crystal	space group	case	method	remark	result
orthorhombic La4C2Br5	Immm	r2SCAN-relaxed structure, a < b < c	r²SCAN + SOC	without dispersion, so weakly bound layers or chains may lie too far apart	ballistic conductance per unit area across the (001) plane 0.0118 ×10¹⁵ S/m²; ballistic conductance per unit area across the (100) plane 0.194 ×10¹⁵ S/m²; ballistic conductance per unit area across the (010) plane 0.0535 ×10¹⁵ S/m²; ballistic conductance per unit area across the (110) plane 0.175 ×10¹⁵ S/m²; ballistic conductance per unit area across the (101) plane 0.190 ×10¹⁵ S/m²; ballistic conductance per unit area across the (011) plane 0.0489 ×10¹⁵ S/m²
SrPtGe3	I4mm	r2SCAN structure	r²SCAN + SOC	-	ballistic conductance per unit area across the (001) plane 0.349 ×10¹⁵ S/m²; ballistic conductance per unit area across the (100) plane 0.418 ×10¹⁵ S/m²; ballistic conductance per unit area across the (110) plane 0.402 ×10¹⁵ S/m²; ballistic conductance per unit area across the (101) plane 0.413 ×10¹⁵ S/m²; ballistic conductance per unit area across the (111) plane 0.402 ×10¹⁵ S/m²
hexagonal Hf5CuSb3	P63/mcm	relaxed using the r2SCAN functional	hybrid DFT (HSE06)	-	ballistic conductance per unit area across the (0001) plane 0.468 ×10¹⁵ S/m²; ballistic conductance per unit area across the (10-10) plane 0.244 ×10¹⁵ S/m²; ballistic conductance per unit area across the (11-20) plane 0.249 ×10¹⁵ S/m²; ballistic conductance per unit area across the (10-11) plane 0.407 ×10¹⁵ S/m²
tetragonal Lu2Ni2In	P4/mbm	relaxed using the r2SCAN functional	DFT (r2SCAN)	-	ballistic conductance per unit area across the (001) plane 0.500 ×10¹⁵ S/m²; ballistic conductance per unit area across the (100) plane 0.405 ×10¹⁵ S/m²; ballistic conductance per unit area across the (110) plane 0.426 ×10¹⁵ S/m²; ballistic conductance per unit area across the (101) plane 0.520 ×10¹⁵ S/m²; ballistic conductance per unit area across the (111) plane 0.530 ×10¹⁵ S/m²